H-terminated Si0.5Ge0.5(100)-(2×1) with one H per dimer atom, etch step H(g) → H (on the site's neighbour Ge), with the surface's Ge-Ge parted (the first reaction of H• near the Ge-Ge back bond of (*Ge)(*Si)GeH2; once the site has reacted with 1 H2), near the site: one Ge that starts bonded to Si at 2.39, Ge at 2.43, Ge at 2.44 and Ge at 2.45 Å, 1.22 nm² cell / r2SCAN+rVV10 (remark: not checked against measurements; one random arrangement of the alloy) / reaction energy (from the separated reactants to the product) -0.86 eV
dissociation of adsorbed CH3Br into CH3* and Br* on Si-terminated Mo5Si3(110) / r2SCAN+rVV10//rev-vdW-DF2 (remark: not checked against measurements) / reaction energy (each species adsorbed separately) -1.94 eV
the reaction PtO(MeCp)* → PtO* + (MeCp)* on Pt(111) / RPBE//rev-vdW-DF2 (remark: this method puts whole depositions too far uphill; an adsorbate's ring lies on the surface, and has nearly left its metal) / reaction energy (each species adsorbed separately) -0.56 eV
the reaction SiCl2F* → SiClF* + Cl* on Si-terminated HfSi(210) (axes b < c < a) / optB88-vdW//rev-vdW-DF2 (remark: not checked against measurements) / reaction energy (each species adsorbed separately) -0.08 eV
reaction Ru(C6H6)(chd)* + O* → Ru(C6H6)* + cyclo[CH(O)CH2CH2CHCHCH]* on Ru(10-11), chd: 1,3-cyclohexadiene / RPBE//rev-vdW-DF2 (remark: this method puts whole depositions too far uphill; an adsorbate's ring lies on the surface, and has nearly left its metal) / reaction energy (each species adsorbed separately) -0.76 eV
Ir(CH2CH)(acac)(ads) → Ir(CH2CH)(ads) + acac(ads) on Ir(100), acac: acetylacetonate / r2SCAN+rVV10//rev-vdW-DF2 (remark: this method puts whole depositions too far uphill) / reaction energy (each species adsorbed separately) 0.07 eV
CH3OH(ads) → CH2OH(ads) + H(ads) on Rh(111) at a PF3 precoverage of 3.0 nm⁻², 1.01 nm² of surface per periodic cell / r2SCAN+rVV10//rev-vdW-DF2 (remark: not checked against measurements; the slab's lower magnetic state isn't used) / reaction energy (each species adsorbed separately) -0.20 eV
amorphous Si3N4 surface terminated with 4.3 NH2 and 4.3 NH per nm², etch step (*N)2(*NH)Si(NH2) + HF(g) + H2O(g) → (*N)(*NH)SiF(NH2) + *NH + H2O(g) (HF breaking the Si-N back bond (to *N), with H2O as the proton's relay), Si center with Si-N distances of 1.71, 1.71, 1.81 and 1.85 Å before reaction, 1.81 Å bond cleaved, 1.16 nm² simulation cell / r2SCAN+rVV10 (remark: not checked against measurements; its edge-sharing tetrahedra may be unusually reactive; one patch of a glass that a learned potential made; one site of one small amorphous model; the surface is metastable, as it has a lower form) / reaction energy (from the separated reactants to the separated products) -1.22 eV / reaction energy (from the separated reactants to the adsorbed products, before desorption) -1.81 eV
Hf2Si2O5N2 with an amorphous structure, reaction Hf-N + H2 → Hf-H + H-N of one molecule with one Hf-N bond, single site chosen for low TS energy, bond length: 2.01 Å, attacked Hf coordination: 3 O + 2 N, leaving N coordination: 4 Hf, angles to the bond at that N: 96°, 103°, 151° / r2SCAN on r2SCAN+rVV10 geometries (remark: the same calculation in r2SCAN+rVV10 missed its lab check on reaction energies; a learned potential made the glass; other bonds change too; the search is unsure in glasses with a metal; the attacked bond doesn't fully break) / reaction energy (from the free gas and the empty glass, negative if favourable) -0.16 eV
reaction Ni(tmeda)(C2H5)Cl* + H* → Ni(tmeda)Cl* + C2H6* on Al-terminated Ni2Al3(10-11), tmeda: tetramethylethylenediamine / rev-vdW-DF2 (remark: this method puts whole depositions too far uphill; a bond is so stretched that an adsorbate may be little more than its pieces; a pose with a barely broken bond is lower) / reaction energy (each species adsorbed separately) -1.27 eV
otherwise clean AlSb(110), reaction H2(g) + Cl* → H* + HCl(g) (exchange with a surface group; the molecule's H atom bonds to the surface group's Cl atom, and the rest of the molecule stays on the surface) at a surface Al atom, a neighbouring Sb bears H, 1.61 nm² cell / HSE06-D3(BJ)//r2SCAN+rVV10 (remark: not checked against measurements) / reaction energy (from the separated reactants to the separated products) 1.56 eV
the reaction CH2C(C)CH* → CH2CC* + CH* on Al-terminated RuAl(100) precovered with 1.9 tmm per nm², 1.07 nm² cell, tmm: trimethylenemethane / optB88-vdW//rev-vdW-DF2 (remark: not checked against measurements) / reaction energy (each species adsorbed separately) 0.23 eV
reaction Hf(NH2)CpCl* → Hf(HCl)Cp(NH)* on Hf/N-terminated HfN(100) / rev-vdW-DF2 (remark: this method puts whole depositions too far uphill) / reaction energy (each species adsorbed separately) 3.16 eV
otherwise H-covered 2×1 surface of diamond(001), reaction PH2* → PH* + H* (decomposition of an adsorbed fragment; the group's H moves to a surface C atom that is bonded to its site) at the two atoms of one dimer (C-PH2 and bare C), cell cross-section 1.01 nm² parallel to the surface / ωB97M-V//r2SCAN+rVV10 with a CCSD(T) cluster correction (remark: not checked against measurements) / reaction energy -1.13 eV
reaction SiH2I2* → SiHI2* + H* on Si-terminated CoSi2(111) precovered with 2.7 Me-amd per nm², 1.49 nm² cell, Me-amd: N,N'-dimethylacetamidinate / optB88-vdW//rev-vdW-DF2 (remark: not checked against measurements; the layer rearranges into a lower form than its reference; the layer rearranges into a higher form than its reference, and a lower one may exist; the layer has a lower arrangement that the search missed) / reaction energy (each species adsorbed separately) -0.79 eV
hydroxylated α-Al2O3(0001) slab bearing 15.3 bridge-bonded OH per nm², etch step *Al + *OH + HF(g) + HF(g) → *Al-F + HF(g) + H2O(g) (HF turning OH into H2O, with a second HF as the proton's relay), simulation cell with a 1.37 nm² cross-section parallel to the surface / HSE06-D3(BJ)//r2SCAN+rVV10 (remark: not checked against measurements) / reaction energy (from the separated reactants to the separated products, at the best site found) -0.66 eV
fluorinated bixbyite Y2O3(111), with 3.1 bridging F per nm², etch step *YF + *O + HF(g) + HF(g) → *YF-F + *O-H + HF(g) (HF splitting its H-F bond over YF and O, with a second HF as the proton's relay), at a site with one Y that starts bonded to O at 2.21, O at 2.27, O at 2.30, O at 2.32, O at 2.34 and F at 2.40 Å, 1.94 nm² cell / RPBE//r2SCAN+rVV10 (remark: not checked against measurements) / reaction energy (from the separated reactants to the separated products) -1.03 eV / reaction energy (from the separated reactants to the separated products, at the best site found) -1.01 eV / reaction energy (from the separated reactants to the adsorbed products, before desorption) -1.54 eV / desorption energy of the gaseous product 0.51 eV
hydroxylated monoclinic ZrO2(-111) with 2.3 terminal OH, 2.3 bridging OH and 2.3 H2O per nm², reaction O-H* + AlMe2(OiPr) → O-AlMe(OiPr)* + CH4 (first ligand exchange), cell cross-section 1.33 nm² parallel to the surface / rev-vdW-DF2//r2SCAN+rVV10 (remark: not checked against measurements) / reaction energy (from the separated reactants to the separated products) -3.59 eV / reaction energy (from the separated reactants to the separated products, at the best site found) -3.62 eV / reaction energy (from the separated reactants to the adsorbed products, before desorption) -3.80 eV / desorption energy of the gaseous product 0.20 eV
the reaction NH3* + F* → NH2* + HF* on Mo/Si-terminated tetragonal MoSi2(110) / rev-vdW-DF2 (remark: not checked against measurements) / reaction energy (each species adsorbed separately) 1.01 eV
the reaction Ta((CH3)3CN)(HN(CH3)2)(NH)* → Ta((CH3)3CN)(NH)* + HN(CH3)2* on N-terminated ε-TaN(10-11) / r2SCAN+rVV10//rev-vdW-DF2 (remark: this method puts whole depositions too far uphill) / reaction energy (each species adsorbed separately) 0.09 eV
Si(100)(2×1)-Cl, one Cl atop each dimer atom, etch step Cl(g) → Cl (on its neighbour Si), with none of the surface's bonds parted (the first reaction of Cl• near the Si-Si back bond of (*O)(*Si)(*SiCl)SiCl; O inserted in one of its back bonds), simulation cell with a 1.18 nm² cross-section parallel to the surface / HSE06-D3(BJ)//r2SCAN+rVV10 (remark: not checked against measurements; a structure isn't fully relaxed; its electronic state is in doubt; without the halogen atom's spin-orbit coupling) / reaction energy (from the separated reactants to the product) -1.37 eV
reaction AlH2(N(CH3)2)* → AlH2* + N(CH3)2* on Al/Cu-terminated θ-CuAl2(101) / rev-vdW-DF2 (remark: this method puts whole depositions too far uphill) / reaction energy (each species adsorbed separately) 0.36 eV
the reaction Al(CH3CH(CH2)CH3)2(Cp)* → Al(CH3CH(CH2)CH3)(Cp)* + CH3CH(CH2)CH3* on Al/Cu-terminated η2-CuAl(001) (axes b < c < a) / RPBE//rev-vdW-DF2 (remark: this method puts whole depositions too far uphill; an adsorbate's ring lies on the surface, and has nearly left its metal) / reaction energy (each species adsorbed separately) -0.64 eV
fluorinated bixbyite In2O3(111), F areal density 3.4 × 10¹⁴ cm⁻², ligand transfer F* + SiCl3(CH3) → Cl* + SiFCl2(CH3), which hands Cl to a top In atom (originally bonded to 3 O and 3 F), simulation cell with a 1.78 nm² cross-section parallel to the surface / HSE06-D3(BJ)//r2SCAN+rVV10 (remark: not checked against measurements) / reaction energy (from the separated reactants to the separated products) -0.99 eV / reaction energy (from the separated reactants to the adsorbed products, before desorption) -1.65 eV / desorption energy of the gaseous product 0.66 eV
WO(C2H5)F3(ads) → WOF3(ads) + C2H5(ads) on W(110) / r2SCAN+rVV10//rev-vdW-DF2 (remark: this method puts whole depositions too far uphill) / reaction energy (each species adsorbed separately) -1.04 eV
bare Ge(100), with buckled dimers (p(2×2)), reaction Si2Cl6 → SiCl3* + SiCl3* (dissociative adsorption; SiCl3 = trichlorosilyl), 1.28 nm² cell / RPBE//r2SCAN+rVV10 (remark: not checked against measurements) / reaction energy (from the separated reactants to the product) -0.78 eV
reaction H2* + Br* → HBr* + H* on Si/Ti-terminated C54-TiSi2(131) (axes a < b < c) / RPBE//rev-vdW-DF2 (remark: not checked against measurements) / reaction energy (each species adsorbed separately) 1.55 eV
La2Si2O7 with an amorphous structure, reaction Si-O + HBr → Si-Br + H-O of one molecule with one Si-O bond, one site chosen for a low-lying TS, bond length 1.61 Å, attacked Si neighbors: 4 O, leaving O neighbors: 1 Si + 2 La, angles to the bond: 97°, 113° / PBE0-D3(BJ) on r2SCAN+rVV10 geometries (remark: the same calculation in r2SCAN+rVV10 missed its lab check on reaction energies; a learned potential made the glass; other bonds change too; the search is unsure in glasses with a metal; the molecule splits at another bond first; the attacked bond doesn't fully break) / reaction energy (from the free gas and the empty glass, negative if favourable) 0.08 eV
Al(C2H5)2* + NiCl2* → Al(C2H5)2Cl* + NiCl* step on the (100) surface of NiAl with Al termination / RPBE//rev-vdW-DF2 (remark: this method puts whole depositions too far uphill) / reaction energy (each species adsorbed separately) 0.13 eV
amorphous Si2N2O with 1.7 NH2, 3.4 OH and 3.4 NH per nm², etch step (*O)SiF3 + HF(g) + HF(g) → *OH + HF(g) + SiF4(g) (HF breaking the last Si-O back bond, with a second HF as the proton's relay; once the site has reacted with 2 HF; the site also has a dative bond to *NH2), at the Si that starts bonded to F at 1.64, F at 1.64, F at 1.67, N at 1.75 and O at 1.77 Å, whose 1.77 Å bond breaks, 1.18 nm² cell / r2SCAN+rVV10 (remark: not checked against measurements; its edge-sharing tetrahedra may be unusually reactive; one patch of a glass that a learned potential made; one site of one small amorphous model; the by-product is still bonded; the reference surface relaxed to a lower form; the surface is metastable, as it has a lower form) / reaction energy (from the separated reactants to the adsorbed products, before desorption) -1.11 eV / desorption energy of both gaseous products 0.81 eV
Mo(NH3)(PF3)2* → Mo(PF3)2* + NH3* on the Mo/N-terminated β-Mo2N(001) surface / RPBE//rev-vdW-DF2 (remark: this method puts whole depositions too far uphill; the program warned about an electronic state) / reaction energy (each species adsorbed separately) -0.08 eV
reaction H2* → 2 H* on Si-terminated tetragonal WSi2(112) precovered with 14.5 Si per nm², 1.24 nm² of surface per periodic cell / rev-vdW-DF2 (remark: not checked against measurements; the surface itself rearranges; the layer rearranges into a lower form than its reference; an adsorbed state may be short-lived; the search may have missed a lower arrangement of the layer) / reaction energy (each species adsorbed separately) -1.15 eV